Computed values

Q: What does DFT-r2SCAN give for Co₂CuAl₅ [Pm]?
A: The density is 5.077 g/cm³, the mean distance to the nearest neighbour is 2.451 Å, the lattice constant a is 4.342 Å, the lattice constant b is 2.805 Å, the lattice constant c is 8.718 Å and the β of the conventional cell is 103.0 °.

Q: What does DFT-r2SCAN give for SiGe [P63/mmc]?
A: The density is 4.710 g/cm³, the mean distance to the nearest neighbour is 2.610 Å, the lattice constant a is 3.743 Å, the lattice constant c is 5.853 Å and the shortest distance from Si to another atom is 2.610 Å.

Task: estimate the DFT-r2SCAN result for CaAl₂Se₃S [Ccc2].
Answer: density 3.496 g/cm³, mean distance to the nearest neighbour 2.435 Å, lattice constant a 6.151 Å, lattice constant b 10.64 Å, lattice constant c 10.53 Å and mean distance from Se to its 2 nearest neighbours 2.399 Å

Task: estimate the DFT-r2SCAN result for Sc₃InO [Pm3̄m].
Answer: density 5.062 g/cm³, mean distance to the nearest neighbour 2.401 Å, lattice constant a 4.434 Å and mean distance from the In site to its 12 nearest neighbours 3.135 Å

Task: estimate the DFT-r2SCAN result for Cr3WSi8 [C222].
Answer: density 6.472 g/cm³, mean distance to the nearest neighbour 2.464 Å, lattice constant a 7.704 Å, lattice constant b 8.524 Å, lattice constant c 4.411 Å and mean distance from Cr to its 10 nearest neighbours 2.517 Å

Q: What does DFT-r2SCAN give for La₂AlSn [Amm2]?
A: The density is 5.650 g/cm³, the mean distance to the nearest neighbour is 3.073 Å, the lattice constant a is 4.373 Å, the lattice constant b is 4.775 Å, the lattice constant c is 11.92 Å and the mean distance from the Sn site to its 2 nearest neighbours is 2.814 Å.

Task: estimate the DFT-r2SCAN result for CaTl₂Te₄ [Cccm].
Answer: density 6.426 g/cm³, mean distance to the nearest neighbour 2.945 Å, lattice constant a 7.321 Å, lattice constant b 11.56 Å, lattice constant c 11.71 Å and mean distance from the Tl site to its 4 nearest neighbours 2.918 Å

Task: estimate the DFT-r2SCAN result for Ni2WCu [P4/mmm].
Answer: density 12.56 g/cm³, mean distance to the nearest neighbour 2.507 Å, lattice constant a 2.663 Å, lattice constant c 6.801 Å and mean distance from the Ni site to its 14 nearest neighbours 2.697 Å